Simulation summary

fischesserite Ag<sub>3</sub>AuSe<sub>2</sub>
functional: r2SCAN+rVV10
static dielectric constant: 21.0